Calculated properties

Task: estimate the r2SCAN+rVV10 result for La2YInO (space group P4/mmm).
Answer: plasma energy ħω_p 3.75 eV, root-mean-square Fermi velocity 4.61 ×10⁵ m/s, ρ_0λ product 16.6 ×10⁻¹⁶ Ω m², smallest principal plasma frequency 3.72 eV, max. plasma freq. 3.77 eV and ρλ product along the best axis 16.4 ×10⁻¹⁶ Ω m²

Q: What does r2SCAN give for Ba2Ir4In13 (space group Cmc21)?
A: The plasma energy ħω_p is 2.62 eV, the root-mean-square Fermi velocity is 4.67 ×10⁵ m/s, the ρ_0λ product is 35.8 ×10⁻¹⁶ Ω m², the smallest principal plasma frequency is 1.38 eV, the max. plasma freq. is 4.03 eV and the ρλ product along the best axis is 16.2 ×10⁻¹⁶ Ω m².

Q: What does r2SCAN give for Pr2Ni2Sn (space group Immm)?
A: The plasma energy ħω_p is 3.19 eV, the root-mean-square Fermi velocity is 3.67 ×10⁵ m/s, the ρ_0λ product is 19.4 ×10⁻¹⁶ Ω m², the smallest principal plasma frequency is 2.96 eV, the max. plasma freq. is 3.57 eV and the ρλ product along the best axis is 16.6 ×10⁻¹⁶ Ω m².

Task: estimate the r2SCAN result for CaPd5In7 (space group Imm2).
Answer: plasma energy ħω_p 3.79 eV, root-mean-square Fermi velocity 5.28 ×10⁵ m/s, ρ_0λ product 19.3 ×10⁻¹⁶ Ω m², smallest principal plasma frequency 3.37 eV, max. plasma freq. 4.30 eV and ρλ product along the best axis 16.6 ×10⁻¹⁶ Ω m²